molybdenum trioxide in C222₁ was studied in r²SCAN+D4, where its density equals 3.62 g/cm³ and its energy above competing phases equals 104 meV/atom. When MoO3 (Pnma) is measured, the density is 4.69 g/cm³ (298 K).